{"formula": "thortveitite-type Mn2As2O7", "xc": "r2SCAN+U", "effective hole mass parallel to b [m₀]": 3.0, "hole effective mass at 30° from the normal to the bc plane [m₀]": 6.0, "mh at 30° to [001] [m₀]": 13}
{"formula": "C6H6BFO2", "sg": "P21/c", "xc": "r2SCAN+rVV10", "effective hole mass parallel to b [m₀]": 1.8, "a-axis hole mass mh,a [m₀]": 9.8}
{"formula": "Tl2RuCl2F4", "sg": "P-1", "xc": "r2SCAN meta-GGA", "hole effective mass along a direction 12° from [101] [m₀]": 6.9, "mh* (6° from b*) [m₀]": 19}
{"formula": "Ra3Gd2MoO9", "sg": "P-3m1", "xc": "r2SCAN meta-GGA", "hole eff. mass (ab plane) [m₀]": 1.3, "hole mass parallel to the c-axis [m₀]": 1.7}